DFT results

crystal & symmetry & theory & remark & theoretical band gap [eV] \\
\hline
La3PrSn4O14 & R-3m, no. 166 & HSE & 4f levels left out & 4.39 \\